First-principles data

Within DFT-HSE06, SrCaAu2Sn2 [P-3m1] is found to have a bulk modulus of 55 GPa.

KRb3Br2Cl2F4 [Amm2] was studied in DFT-r2SCAN, where its density equals 3.318 g/cm³, its mean distance to the nearest neighbour equals 2.474 Å, its lattice constant a equals 5.591 Å, its lattice constant b equals 5.612 Å, its lattice constant c equals 19.21 Å and its mean distance from Cl to its nearest neighbour equals 2.236 Å.